Computed values

## Si(100)-(2×1), with one Cl on each dimer atom, C atom (in C6H18AlN3; bonded to 3 H and N; C-N 1.44 Å; one of 4 alike) of reacted Al(NMe2)3 (turned into C6H18AlClN3 (with Cl from the slab, on Si)), coverage 0.85 per nm²
PBEsol ΔSCF on r2SCAN+rVV10 geometries results
remark: not checked against measurements; other products may be lower
core-level C 1s binding-energy shift (relative to C bonded to 3 H and N in gaseous Al(NMe2)3): -1.04 eV

## InP, C atom occupying a P lattice site neighboring an O atom occupying a P lattice site, Cs geometry, charge q = 0
r2SCAN results
remark: the structure may be metastable in r2SCAN
mean distance from C to 3 In neighbours (for the defect's C, 64-site cell, one k-point): 2.216 Å
mean distance from O to 3 In neighbours (for the defect's O, 64-site cell, one k-point): 2.214 Å
net spin moment: 0 μB

## alpha-Al2O3 (R-3c), Y atom occupying an Al lattice site neighboring a vacant O site, total magnetic moment 0 μB for q = 0 and 1 μB for q = -1
HSE06 + one-dimensional multiphonon theory results
remark: such values missed their lab check badly, and real capture can be far faster
direct multiphonon capture cross-section at 300 K (electron capture at charge 0): 1.8e-16 cm²
direct multiphonon capture cross-section at 150 K (electron capture at charge 0): 2.8e-16 cm²
direct multiphonon capture cross-section at 450 K (electron capture at charge 0): 1.3e-16 cm²
direct multiphonon capture coefficient at 300 K (electron capture at charge 0): 3.4e-09 cm³/s
activation energy of the capture cross-section near 300 K (electron capture at charge 0): -0.02 eV

## product complex for the gas-phase ligand-exchange reaction ZrCl4 + GeH4 → ZrHCl3 + GeH3Cl, in the singlet electronic state
PBE0-D3(BJ)//ωB97X-D3(BJ) results
remark: not checked against measurements
enthalpy at 298 K relative to the separated reactants: 102.0 kJ/mol

## a-InGaO (In:Ga = 2:1), In atom (bonded to 6 O at 2.05 to 2.52 Å), defect-free quenched configuration #8
r2SCAN with semicore states results
remark: such values missed their lab check, which had only other elements; a learned potential made the glass
quadrupole coupling C_Q of ¹¹⁵In: 362 MHz

## hydroxylated β-Ga2O3(010), with 5.8 terminal OH and 5.8 bridging OH per nm², N atom (in NH2; bonded to 2 H, and to Ga of the surface; accepting an H bond from O) of the adsorbed product of the step OH* + NH3 → NH2* + H2O, coverage 0.73 per nm²
HSE06 ΔSCF on r2SCAN+rVV10 geometries results
remark: not checked against measurements; the product may have lower forms
core-level N 1s binding-energy shift (relative to N bonded to 3 H in gaseous NH3): -2.35 eV

## alpha-quartz GeO2 (P3121), F on O's site next to Hf on Ge's site, in its lowest form at each charge
HSE06 results
remark: not checked against measurements
change in formation energy at a hydrostatic volume change of -1.5% (charge +1, Fermi level at the valence band top): 46 meV
change in formation energy at a hydrostatic volume change of +1.5% (charge +1, Fermi level at the valence band top): -48 meV
change in formation energy at -2% biaxial strain in the (001) plane (charge +1, Fermi level at the valence band top): 82 meV
change in formation energy at +2% biaxial strain in the (001) plane (charge +1, Fermi level at the valence band top): -72 meV
change in formation energy at -1% strain under uniaxial stress along [100] in the most favourable orientation (charge +1, Fermi level at the valence band top): -35 meV
change in formation energy at +1% strain under uniaxial stress along [100] in the most favourable orientation (charge +1, Fermi level at the valence band top): -40 meV

## CHC(C)CHO on the (100) surface of iridium
rev-vdW-DF2 results
shortest bond from adsorbate C to surface Ir: 1.93 Å
longest C-C bond length within the adsorbate: 1.50 Å
longest C-H bond length within the adsorbate: 1.12 Å
C-O bond length within the adsorbate: 1.21 Å

## a-InZnO (In:Zn = 1:2), In atom (bonded to 6 O; to 5 O without the defect; 3.55 Å from the defect) at an O vacancy (charge 0; the missing O was bonded to 5 Zn; nearest metals Zn at 1.7 Å, Zn at 1.8 Å, Zn at 2.0 Å, Zn at 2.1 Å and Zn at 2.5 Å)
r2SCAN results
remark: not checked against measurements; a learned potential made the glass; it may ionize in a larger cell; with the core hole its sign may differ
initial-state In 1s binding-energy shift (relative to its element's mean in the defect-free film): -0.14 eV
initial-state In 1s binding-energy shift (relative to the same atom without the defect): -0.37 eV

## cubic Y2O3, Zr atom occupying an Y lattice site neighboring the O self-interstitial, charge 0, spin 1/2, on the Y site with 6 O at a mean 2.28 Å, about C1 symmetry, nucleus: Zr with 7 O at 2.12 to 2.25 Å, part of the defect, 2.12 Å from the atom with the most spin
r2SCAN on HSE06 geometries results
remark: this charge is never the stable one; the isotropic part lacks core polarization; in a test radical the isotropic part was over 25% off the all-electron value
axial ⁹¹Zr hyperfine coupling b (A∥ = a + 2b): 0.69 MHz

## gas-phase oxidative addition Cu(hfac) + H2O → CuH(hfac)(OH), hfac: hexafluoroacetylacetonate
transition-state theory with Eckart tunneling on ωB97M-V//ωB97X-D3(BJ) results
remark: this method missed its lab check on rates; in ωB97M-V at 300 °C it's limited by the product's own Gibbs energy, so only an upper bound; a species has a lower, rearranged form; may be far slower at low pressure
log10 of the reaction probability per collision (100 °C, high-pressure limit): -22.1
log10 of the reaction probability per collision (200 °C, high-pressure limit): -18.4
log10 of the reaction probability per collision (300 °C, high-pressure limit): -15.9
log10 of the reaction probability per collision (400 °C, high-pressure limit): -14.1

## a-InZnO (In:Zn = 1:1), In atom (neighbours O at 2.04, 2.11, 2.12, 2.14 and 2.28 Å; nearest metal Zn at 3.04 Å; 2.24 Å from the defect) at an O vacancy with one H 2.7 Å away (charge 0; as H on metal; the missing O was bonded to 2 In and 1 Zn; the metals nearest to the vacant site are In at 1.7 Å, Zn at 2.1 Å, In at 2.2 Å, In at 3.1 Å and Zn at 3.7 Å)
HSE06 on r2SCAN geometries results
remark: not checked against measurements; a learned potential made the glass; this method's Ga and In couplings were 30 to 70% too small in two measured radicals; the isotropic part lacks core polarization; this form is never the stable one in HSE06
isotropic ¹¹⁵In hyperfine coupling: 27.0 MHz
principal ¹¹⁵In hyperfine value (smallest in size): 19.1 MHz
principal ¹¹⁵In hyperfine value (middle in size): 20.0 MHz
principal ¹¹⁵In hyperfine value (largest in size): 42.0 MHz

## W at the Cu(111)/bilayer graphene coincidence interface, solute coverage of one atom per 0.66 nm², surface unit cells matched 12:13, relative rotation 16.1°, -1.5% and -1.5% strain on graphene
RPBE+D4 results
remark: the same calculation in r2SCAN missed its lab check; an idealized interface, with no sites tried inside the graphene
Rice-Wang change in the work of separation per solute atom (negative if embrittling) (solute on the Cu fracture surface): 0.05 eV

## deprotonation of [Pd(SO4)(H2O)3] to [Pd(SO4)(OH)(H2O)2]⁻ and H⁺ in aqueous solution, ligand, in any protonation state: sulfate
ωB97M-V/C-PCM//B3LYP-D4 with no outer waters and a literature proton hydration energy results
remark: the same calculation in ωB97M-V/SMD missed its lab check
pKa at 25 °C: 0.6

## AlN, Ca atom occupying an Al lattice site neighboring an Y atom occupying an Al lattice site, charge +1, spin 1, about Cs symmetry, nucleus: Al with 4 N at 1.85 to 1.90 Å, 1.9 Å from the atom with the most spin, mean of 2 alike
r2SCAN on HSE06 geometries results
quadrupole coupling eQVzz/h of ²⁷Al: 5.90 MHz
net spin on the atom (in its Voronoi cell): -0.006 electrons

## free-standing (111) slab of monoclinic (P21/c) Hf0.5Zr0.5O2 with 6 cation layers, Hf–Zr alternating planes, no adsorbates, 2 La_Hf + 1 V_O / 49 Å², dopants in the outermost cation layer
one-shot HSE06 on r2SCAN+rVV10 orbitals and geometries results
remark: not checked against measurements
solution energy (taking up hexagonal La2O3 and giving off monoclinic HfO2): -0.838 eV per La